uncovered Ta(110) surface, reaction NH3 → NH2* + H* (dissociative adsorption), 1.23 nm² surface cell by transition-state theory on r2SCAN+rVV10 (remark: this method missed its lab check on barriers) → log10 of the rate constant of crossing the barrier in s⁻¹ (from the adsorbed state, 100 °C) 6.5, log10 of the rate constant of crossing the barrier in s⁻¹ (from the adsorbed state, 200 °C) 7.7, log10 of the rate constant of crossing the barrier in s⁻¹ (from the adsorbed state, 300 °C) 8.5, log10 of the rate constant of crossing the barrier in s⁻¹ (from the adsorbed state, 400 °C) 9.0
low-cristobalite SiO2(101) with 4.9 OCH3 per square nanometre, etch step (*O)3Si(OCH3) + HF(g) + H2O(g) → (*O)3SiF + CH3OH(g) + H2O(g) (HF replacing OCH3, with H2O as the proton's relay), 1.63 nm² surface cell by transition-state theory on HSE06-D3(BJ)//r2SCAN+rVV10 (remark: r2SCAN+rVV10 missed its lab check on barriers) → log10 of the rate constant of crossing the barrier in s⁻¹ (from the adsorbed state, 25 °C) -6.0, log10 of the rate constant of crossing the barrier in s⁻¹ (from the adsorbed state, 250 °C) 1.3, log10 of the rate constant of crossing the barrier in s⁻¹ (from the adsorbed state, 600 °C) 5.1
AlN(10-10) surface with one NH2 bonded to each topmost Al atom and one H to each topmost N atom, reaction N-AlCl2* + NH2 → N-AlCl(NH2)* + Cl (ligand's substitution by a radical; following N-H* + AlCl3 → N-AlCl2* + HCl; the grafted Al is bonded to one N and two NH2 of the surface), 0.93 nm² supercell by transition-state theory on rev-vdW-DF2//r2SCAN+rVV10 (remark: not checked against measurements; a barrierless path may exist; the products lie above the transition state) → log10 of the rate constant of crossing the barrier in s⁻¹ (from the adsorbed state, 300 °C) 7.8, log10 of the rate constant of crossing the barrier in s⁻¹ (from the adsorbed state, 400 °C) 8.3
Ge(111) surface with each topmost Ge atom bonded to one H atom, etch step (*Ge)GeCl3 → *GeCl + GeCl2(g) (GeCl2 leaving), 1.25 nm² surface cell by transition-state theory on r2SCAN+rVV10 (remark: this method missed its lab check on barriers) → log10 of the rate constant of crossing the barrier in s⁻¹ (25 °C) -6.2, log10 of the rate constant of crossing the barrier in s⁻¹ (250 °C) 2.0, log10 of the rate constant of crossing the barrier in s⁻¹ (600 °C) 6.3